Simulation summary

| Formula | Functional | Remark | Result |
|---|---|---|---|
| BHCl(ads) → BH(ads) + Cl(ads) on the Co(0001) surface | harmonic transition-state theory on RPBE//rev-vdW-DF2 | - | log10 of the forward rate constant in s⁻¹ (200 °C) 5.6; log10 of the forward rate constant in s⁻¹ (300 °C) 6.8; log10 of the forward rate constant in s⁻¹ (400 °C) 7.6; log10 of the backward rate constant in s⁻¹ (300 °C, per site at unit coverages) 6.6 |
| loss of one F atom from adsorbed AlClF to the surface, forming AlCl* and F*, on Al-terminated Al₃Ta(110) | harmonic transition-state theory on optB88-vdW//rev-vdW-DF2 | the same calculation in rev-vdW-DF2 missed its lab check on barriers | log10 of the forward rate constant in s⁻¹ (200 °C) 6.0; log10 of the forward rate constant in s⁻¹ (300 °C) 7.3; log10 of the forward rate constant in s⁻¹ (400 °C) 8.1; log10 of the backward rate constant in s⁻¹ (300 °C, per site at unit coverages) 12.8 |
| F* + NH₃* → HF* + NH₂* on Si-terminated NbSi₂(101̄2) | harmonic transition-state theory on RPBE//rev-vdW-DF2 | - | log10 of the forward rate constant in s⁻¹ (200 °C, per site at unit coverages) 1.2; log10 of the forward rate constant in s⁻¹ (300 °C, per site at unit coverages) 3.2; log10 of the forward rate constant in s⁻¹ (400 °C, per site at unit coverages) 4.6; log10 of the backward rate constant in s⁻¹ (300 °C, per site at unit coverages) 6.4 |
| cyclo[C(C)CHCHCHCH]* → cyclo[C(C)CCHCHCH]* + H* on Ir(211) | harmonic transition-state theory on r²SCAN+rVV10//rev-vdW-DF2 | the same calculation in rev-vdW-DF2 missed its lab check on barriers | log10 of the forward rate constant in s⁻¹ (200 °C) 6.1; log10 of the forward rate constant in s⁻¹ (300 °C) 7.4; log10 of the forward rate constant in s⁻¹ (400 °C) 8.2; log10 of the backward rate constant in s⁻¹ (300 °C, per site at unit coverages) 4.5 |
| C₂H₂(ads) → CHC(ads) + H(ads) on the Ru(0001) surface | harmonic transition-state theory on optB88-vdW//rev-vdW-DF2 | the same calculation in rev-vdW-DF2 missed its lab check on barriers | log10 of the forward rate constant in s⁻¹ (200 °C) 6.8; log10 of the forward rate constant in s⁻¹ (300 °C) 7.9; log10 of the forward rate constant in s⁻¹ (400 °C) 8.8; log10 of the backward rate constant in s⁻¹ (300 °C, per site at unit coverages) 6.9; log10 of the reaction probability per collision from the gas (300 °C) 0.0 |
| splitting of chemisorbed CH₃NH into adsorbed CH₂NH and a hydrogen adatom on Si-terminated MoSi₂(112) with the tetragonal structure | harmonic transition-state theory on r²SCAN+rVV10//rev-vdW-DF2 | the same calculation in rev-vdW-DF2 missed its lab check on barriers | log10 of the forward rate constant in s⁻¹ (200 °C) -0.7; log10 of the forward rate constant in s⁻¹ (300 °C) 1.4; log10 of the forward rate constant in s⁻¹ (400 °C) 3.0; log10 of the backward rate constant in s⁻¹ (300 °C, per site at unit coverages) 3.9 |
| HCl* + * → Cl* + H* on Al-terminated RuAl(100), with * a surface site | harmonic transition-state theory on optB88-vdW//rev-vdW-DF2 | the same calculation in rev-vdW-DF2 missed its lab check on barriers; no saddle was found on the path | log10 of the forward rate constant in s⁻¹ (200 °C) 12.0; log10 of the forward rate constant in s⁻¹ (300 °C) 12.4; log10 of the forward rate constant in s⁻¹ (400 °C) 12.7; log10 of the backward rate constant in s⁻¹ (300 °C, per site at unit coverages) -4.2; log10 of the reaction probability per collision from the gas (300 °C) -0.1 |
| decomposition of chemisorbed or physisorbed Ti(NH₃)F₄ to surface-bound Ti(NH₂)F₄ and H on N/Ti-terminated TiN(100) | harmonic transition-state theory on rev-vdW-DF2 | this method missed its lab check on barriers | log10 of the forward rate constant in s⁻¹ (200 °C) -2.0; log10 of the forward rate constant in s⁻¹ (300 °C) 0.3; log10 of the forward rate constant in s⁻¹ (400 °C) 2.0; log10 of the backward rate constant in s⁻¹ (300 °C, per site at unit coverages) 4.3 |